Simulation summary

formula  space group  method  remark  bulk over shear modulus  longitudinal sound speed [km/s]  transverse sound speed [km/s]  mean sound speed [km/s]  Debye temperature [K]  minimum lattice thermal conductivity [W/(m K)]
Ca-Sc compound CaSc5  Cm  r2SCAN  metallic, and in good metals electrons carry most of the heat  1.58  5.60  3.28  3.64  361  0.75
EuRh2As2  I4/mmm  r2SCAN  metallic, and in good metals electrons carry most of the heat  2.88  3.76  1.83  2.06  229  0.58
LiCa2InGe2  Pnma  r2SCAN  -  1.15  4.95  3.14  3.46  365  0.79
Nb-Ir-Al compound NbIrAl  P-62m  r2SCAN  metallic, and in good metals electrons carry most of the heat  2.29  5.62  2.95  3.30  393  1.0